* O + Ta(CH3O)5 → OH + Ta(CH3O)4(HCHO) (abstraction, gas phase): ωB97X-D3(BJ) q_Hirshfeld(Ta) in product 1 0.88 e, d(O–H) of the new bond in the second product 0.98 angstrom, Mayer bond order of the new O-H bond in the second product 0.99, Hirshfeld (stockholder) charge on the second product's O atom -0.17 e